gaseous [(LiBr)2]⁺ (doublet, cation of: lithium bromide dimer) was studied in ωB97X-D3(BJ), where its Li–Li distance equals 3.778 Å and its shortest lithium–bromine distance equals 2.438 Å.
Within ωB97X-D3(BJ), gaseous [LiF]2 (name: lithium fluoride dimer) is found to have a Li–Li distance of 2.228 Å and a shortest lithium–fluorine distance of 1.730 Å.